{"compound": "ordered Mg0.25Zn0.75S0.5Se0.5", "space_group": "P3m1, No. 156", "system": "uniaxial strain ε = -0.75% along [0001]", "method": "MACE-MPA-0 (machine-learned potential)", "lowest optical phonon at the zone centre (negative if imaginary) [cm⁻¹]": 43.94}
{"compound": "Sc5InN6", "space_group": "P2/m, No. 10", "method": "PBE", "lowest optical phonon at the zone centre (negative if imaginary) [cm⁻¹]": 119.9}
{"compound": "ordered ScIn0.5Al0.5O3", "space_group": "P-6m2, No. 187", "method": "SevenNet-0 (machine-learned potential)", "lowest optical phonon at the zone centre (negative if imaginary) [cm⁻¹]": -118.1}
{"compound": "ordered Mg0.5Cd0.5S0.5Se0.5", "space_group": "P3m1, No. 156", "system": "uniaxial strain ε = +1.2% along [11-20]", "method": "PBEsol", "lowest optical phonon at the zone centre (negative if imaginary) [cm⁻¹]": 47.56, "mean electronic relative permittivity": 5.434, "long-wavelength refractive index (mean over directions)": 2.331}
{"compound": "MnPdF4", "space_group": "Cmmm, No. 65", "method": "MACE-MPA-0 (machine-learned potential)", "lowest optical phonon at the zone centre (negative if imaginary) [cm⁻¹]": 73.12}
{"compound": "ordered Si0.5Ge0.25Sn0.25", "space_group": "P3m1, No. 156", "system": "+3% (0001) biaxial strain", "method": "PBE", "lowest optical phonon at the zone centre (negative if imaginary) [cm⁻¹]": 58.90}
{"compound": "RbGaCuAs2", "space_group": "P-4m2", "method": "PET-MAD-S 1.6 (machine-learned potential)", "lowest optical phonon at the zone centre (negative if imaginary) [cm⁻¹]": 23.10}
{"compound": "ZnAl2Se4", "space_group": "I-4, No. 82", "method": "PET-OMat-S (machine-learned potential)", "lowest optical phonon at the zone centre (negative if imaginary) [cm⁻¹]": 79.60}